rev-vdW-DF2 predicts that TaF* → Ta* + F* on Al3Ta(110), Al termination, C precoverage 9.3 nm⁻² (1.4 nm² cell) (remark: this method puts whole depositions too far uphill; the surface itself rearranges; the layer rearranges into a lower form than its reference; an adsorbed state may be short-lived; the layer has a lower arrangement that the search missed; the search may have missed a lower arrangement of the layer; may include a further rebuilding of the surface) has a ΔrE for separately adsorbed species of -0.77 eV.
G0W0@ωB97X-D3(BJ)//ωB97X-D3(BJ) gives gaseous SiMeBr3 (name: tribromo(methyl)silane) a BE of occupied level 7 (levels counted from the highest, degeneracies grouped) of 17.1 eV.
r2SCAN gives a Zn atom (bonded to 3 O and 1 H; to 4 O without the defect; 1.72 Å from the defect) at an O vacancy holding one H (charge +1; as H on metal; the missing O was bonded to 1 In and 3 Zn; nearest metals Zn at 2.0 Å, Zn at 2.2 Å, In at 2.6 Å, Zn at 2.7 Å and Zn at 3.2 Å) in amorphous indium zinc oxide with an atomic In:Zn ratio of 1:5 (remark: such values missed their lab check; a learned potential made the glass) a ⁶⁷Zn quadrupole coupling C_Q (eQV_zz/h) of 16.3 MHz and a η (EFG) of 0.80.
r2SCAN gives vacancy-mediated migration of Sc in RuAl (ruthenium aluminide) (Pm-3m) (on Al's site, paired with a vacancy of Al) (remark: a structure wasn't relaxed in its final electronic state) a q_Bader(Sc) at the transition state of 1.50 e, a magnetic moment of Sc at the transition state of 0 μB, a relaxation volume ΔV_rel at the transition state of 7.6 Å3, a minimum Sc-Ru distance at the transition state of 2.63 angstrom and a minimum Sc-Al distance at the transition state of 2.95 angstrom.
RPBE//rev-vdW-DF2 predicts that the reaction SiH3CH3* → SiH2CH3* + H* on Si-terminated Mo3Si(110) precovered with 17.0 O per nm² (1.35 nm² cell) (remark: the layer has a lower arrangement that the search missed; the surface itself rearranges; counts from the reactant's rearranged layer; the top may be too high, as its layer is in a higher form than the reactant's; the search may have missed a lower arrangement of the layer; may include a further rebuilding of the surface; it binds differently on the clean surface) has a transition-state destabilization relative to the clean surface, both energies referenced to the gas (positive = less stable) of 2.03 eV.
r2SCAN gives vanadium (V, which isn't a vacancy) on La's site in hexagonal La2O3 (P-3m1) (net spin 1 μB at charge +3 and 0 μB at charge +2) (remark: one charge would lose its carrier to a band; such values missed their lab check) an effective vibrational quantum ħΩ at charge +3 along the generalized coordinate Q between charge states +3 and +2 of 17 meV, an E(q = +2, Req of q = +3) − E(q = +2, Req of q = +2) of 0.89 eV, a dimensionless Huang–Rhys coupling constant S for the defect relaxing in charge state +2 from its charge +3 geometry of 30, an effective vibrational quantum ħΩ at charge +2 along the generalized coordinate Q between charge states +3 and +2 of 23 meV and an emission FWHM at 0 K for electron capture in charge state +3 of 0.45 eV.
rev-vdW-DF2 gives the band of the bend of OH bonded to Si (mixed with the Si-O stretch of OH bonded to Si; motion of the slab's own bonds; the 3rd highest in wavenumber of 3 such; one mode per cell) at the reacting site after the step Hf-O-H* + ZnEt2 → Hf-O-ZnEt* + C2H6 (earlier: HfCl4 binds at O-H and loses Cl as HCl, then H2O replaces the grafted group's Cl with OH, releasing HCl (three times)) on α-cristobalite SiO2(101) with a single-silanol density of 4.9 nm⁻² (1.6 nm² cell) (remark: such values missed their lab check in r2SCAN+rVV10; the product may have lower forms) a harmonic wavenumber of 871 cm-1.
RPBE ΔSCF on r2SCAN+rVV10 geometries predicts that a surface Ir atom (bonded to H and 9 Ir, and to N of the adsorbate; 0.1 Å above the adsorbate-free surface's top heavy atom) beside the adsorbed product of the step NMe2* → MeN=CH2* + H* (earlier: NMe2 is adsorbed alone) on bare Ir(111) (coverage 0.98 per nm²) (remark: its lab check passed, but had no case like this; the product may have lower forms) has an Ir 4f7/2 core-level binding energy relative to EF (calibrated against one experimental peak) of 60.66 eV and a ΔBE(Ir 4f7/2) vs. the substrate peak of -0.14 eV.
PBEsol on HSE06 geometries gives an O vacancy complexed with Hf-site Sr in polar orthorhombic hafnium dioxide (Pca21) (charge +1, spin 1/2, on the O site with 3 Hf at a mean 2.10 Å, about C1 symmetry, nucleus: Hf with 8 O at 2.05 to 2.81 Å, 2.81 Å from the atom with the most spin) (remark: this charge is never the stable one; the electron may be partly the host's own) a Voronoi spin population of the atom of -0.006 electrons.
r2SCAN on HSE06 geometries gives O-site N complexed with Y-site Hf in cubic yttrium(III) oxide (Ia-3) (charge -1, spin 1/2, on the Y site with 6 O at a mean 2.28 Å, about C1 symmetry, nucleus: Y with 6 O at 2.25 to 2.38 Å, 3.8 Å from the atom with the most spin) a Voronoi spin population of the atom of 0.125 electrons.
optB88-vdW//rev-vdW-DF2 predicts that SiH4/IrSi(011) (b < a < c setting, Si-terminated) with 7.6 Si/nm² preadsorbed (1.57 nm² cell) (remark: the same calculation in rev-vdW-DF2 missed its lab check on clean surfaces) has an Ead (negative = bound) of -0.35 eV.
PBEsol on HSE06 geometries gives H at an interstitial site complexed with Zr-site Al in monoclinic zirconium oxide (charge -1, spin 1/2, about C1 symmetry, nucleus: Zr with 7 O at 2.05 to 2.30 Å, 5.79 Å from the atom with the most spin) (remark: hardly checked against measurements for such a metal; this charge is never the stable one; much of the isotropic part may be the PAW potential's error; the isotropic part is numerically unsure by about 3 MHz; the orbital term is left out, and may be large; the isotropic part lacks core polarization) a ⁹¹Zr isotropic hyperfine coupling constant of -6.79 MHz.
RPBE gives Cr solute at the Σ5(310)[001] STGB in fcc Rh (one solute atom per 0.91 nm²) (remark: only its sign in r2SCAN was checked against measurements) a Rice-Wang change in cleavage work per impurity atom (negative when embrittling), impurity at its minimum-energy site on either cleaved surface of -0.13 eV.
DD-PBE0 on HSE06 geometries gives a Sn-vacancy complex in C (carbon) (Fd-3m) (charge -1, spin 1/2, about C2h symmetry, nucleus: Sn with 6 C at 2.08 to 2.09 Å, part of the defect, 2.09 Å from the atom with the most spin) a Voronoi spin population of the atom of 0.007 electrons.
transition-state theory on r2SCAN+rVV10 predicts that an isolated Sn adatom at the A-type step (square microfacet) of Re(0001) (remark: this method missed its lab check on barriers; only a scale, as the barrier is under 3 kT) has a terrace site-to-site jump frequency per path at 25 °C of 2.3e+11 s⁻¹, a terrace site-to-site jump frequency per path at 100 °C of 3.1e+11 s⁻¹, a terrace site-to-site jump frequency per path at 250 °C of 4.4e+11 s⁻¹ and a terrace site-to-site jump frequency per path at 400 °C of 5.4e+11 s⁻¹.
RPBE//r2SCAN+rVV10 predicts that the etch step (*Si)(*SiH)2Si• + HF(g) → (*Si)(*SiH)2SiF + H(g) (the dangling bond taking F from HF) on H-terminated Si(110) (one H per surface Si atom) (1.25 nm² cell) (remark: not checked against measurements) has a ΣE(isolated products) − ΣE(isolated reactants) of 0.39 eV.
HSE06 gives interstitial O next to interstitial O in β-Si3N4 (P63/m) (net spin 0 μB at charge 0 and 1 μB at charge -1, in a metastable form at charge 0) (remark: such energies were too low in their lab check) an Eem^vert (e⁻ capture, initial q = 0) of 3.00 eV, a vertical optical transition energy for electron ionization at q = -1 of 5.35 eV, a photon energy of vertical emission on hole capture at charge -1, if radiative of 0.42 eV and an E_abs for hole photoemission to the valence band from q = 0 (vertical) of 2.76 eV.
r2SCAN gives a free-standing 1.14 nm thick (110) film of WSi2 (tungsten disilicide) (I4/mmm) (5 atomic layers, with 5.6 O atoms/nm² adsorbed in an ordered layer on the top face, 300 K, current along [1-10]) (remark: not checked against measurements) a G_ball/W of 4.83 G₀/nm, a Sharvin conductance per unit area of 0.329 ×10¹⁵ S/m², a ballistic conductance per unit area relative to bulk of 2.51, an electrical conductivity normalized to the bulk value for the same constant relaxation time of 0.923 and a ballistic conductance relative to the clean film along the same crystal direction of 0.786.
HISS + one-dimensional multiphonon theory with HSE06 coupling predicts that Al-site Mo in corundum (aluminium oxide) (net spin 2 μB at charge +1 and 3 μB at charge 0) (remark: other routes probably dominate; such values missed their lab check badly, and real capture can be far faster) has a σp(T = 300 K) for direct multiphonon capture of a hole at a defect of charge 0 of 1.1e-24 cm².
HSE06 gives an O vacancy with added 2 H near the interface of amorphous Al2O3 on amorphous SiO2 (0.5 Å into the amorphous SiO2 from interface 1) (remark: one site in one model) a spin-only total magnetic moment of the supercell, charge state -1 of 1 μB and a largest Hirshfeld atomic magnetic moment, on Al, in charge state -1 of 0.29 μB.
r2SCAN+rVV10 predicts that anatase TiO2 with 1 Sc for Ti and 1 interstitial Li in 16 formula units (lowest arrangement found, stress-free, space group Pmm2, the ideal anatase cell's axes a ≤ b) (remark: not checked against measurements) has a cell parameter a of 3.799 angstrom, a lattice parameter b of 3.813 angstrom, a c-axis lattice constant of 9.507 angstrom and a unit-cell volume per formula unit (V/Z) of 34.43 Å3.
LDA gives layered hexagonal AlN alloyed with Li and P (8.33% and 8.33% of the cation sublattice, respectively), flat layers imposed (stress-free, one quasi-random Al40Li4P4N48 cell) (remark: not checked against measurements) a unit-cell parameter a of 3.272 angstrom and a c-axis lattice parameter of 4.076 angstrom.
RPBE//rev-vdW-DF2 gives atomic Cl adsorbed on Ni/Si-terminated NiSi(111) precovered with 0.6 iPr-dad per nm² (1.54 nm² cell, iPr-dad: 1,4-diisopropyl-1,4-diazabutadiene) (remark: the same calculation in rev-vdW-DF2 missed its lab check on clean surfaces) an Ead (negative = bound) of -3.49 eV.
r2SCAN+rVV10 predicts that the reaction P=O + HCl → P(Cl)-OH of one molecule with one P=O bond in phosphosilicate glass with one P to eight Si (modelled as Si32P4O74) (at one 1.45 Å bond picked for a low transition state and for a low product, with the attacked P bonded to 4 O, and the double bond's O to 1 P, with the molecule beside it, before it reacts) (remark: the glass is a bond-switching model) has a net atomic charge on the attacked P (Bader) of 3.78 e, a Bader charge on the O atom of the double bond of -1.43 e, a net atomic charge of the molecule's Cl from Bader analysis of -0.47 e and a QTAIM charge of the transferred H atom of 0.44 e.
r2SCAN gives MoP (molybdenum phosphide) (P-6m2) (WC-type structure, in shear on (0001) along [2-1-10], other stresses relaxed) (remark: past the first instability in r2SCAN) a τ_true at shear strain γ = 24.5% of 27.3 GPa, a τ_true at shear strain γ = 28% of 27.7 GPa and a τ_true at shear strain γ = 31.5% of 27.0 GPa.
PBEsol predicts that randomly placed Co atoms on Ru sites in Ru (ruthenium metal) (P63/mmc) (12.0 per 100 lattice sites, begun with parallel moments) has a root-mean-square displacement of atoms from their ideal lattice positions of 0.03 angstrom and a maximum principal strain of any cell against the equal-volume ideal crystal, uncertainty up to 2 percentage points of 0.1 %.
r2SCAN gives a Ga atom (with a share of the trapped electrons; neighbours O at 1.90, 1.93 and 1.96 Å; nearest metal Ga at 2.42 Å; 1.24 Å from the defect) at an O vacancy (charge 0; the missing O was bonded to 3 Ga; nearest metals Ga at 1.2 Å, Ga at 1.7 Å, Ga at 3.0 Å, Zn at 3.1 Å and Ga at 3.5 Å) in amorphous In-Ga-Zn-O (In:Ga:Zn = 1:4:1) (remark: a learned potential made the glass) a number of s electrons gained within the atom's sphere on introducing the defect of 0.14.
r2SCAN gives a Ga-on-P antisite in zinc-blende gallium(III) phosphide (F-43m) (net spin 1 μB at charge -1 and 0 μB at charge -2) (remark: such barriers missed their lab check, and real ones can be far lower) an Eb,n (classical, CC diagram, q = -1 before capture) of 0.37 eV, an electron capture barrier from Marcus theory (initial charge state -1) of 0.47 eV and a Marcus hole-capture barrier, q = -2 of 0.57 eV.
r2SCAN+rVV10 gives an MFM capacitor at 0 V (ferroelectric: Pca21 Hf0.5Zr0.5O2 (111), both electrodes: Pt (111)) (6 cation planes thick, ordered alloy, fcc Pt strained to fit the film, abrupt single-domain model, polarization counted from cubic fluorite, with 1/2 N added for each outermost cation at its top interface, polarized toward the top interface, at the interface that the polarization points toward) (remark: not checked against measurements; an electrode reconstructed) a Δz_max of the film's O beyond its outermost cations of 0.98 angstrom.
HSE06 predicts that interstitial Ar in MgZn3Se4 (P-43m) (an ordered alloy, with the pure elements as reservoirs) (remark: a lower state may be missing; the guest may have taken a host atom's site; not checked against measurements) has a defect formation energy of the +2 charge state for EF at the valence band edge of 2.13 eV.
ωB97M-V//ωB97X-D3(BJ) predicts that gaseous BCl2(iPr-amd) (name: dichloro(N,N'-diisopropylacetamidinato)borane) has a cation relaxation energy (E_relaxed − E_neutral geometry) of -0.25 eV.
r2SCAN+rVV10//rev-vdW-DF2 predicts that the reaction Ti(N(CH3)2)3(Cp)* → Ti(N(CH3)2)3* + (Cp)* on Si-terminated C54-TiSi2(111) precovered with 3.3 N(CH3)2 per nm² (1.82 nm² cell) (remark: the same calculation in rev-vdW-DF2 missed its lab check on clean surfaces' barriers; it binds differently on the clean surface) has a transition-state destabilization relative to the clean surface, both energies referenced to the gas (positive = less stable) of 1.77 eV.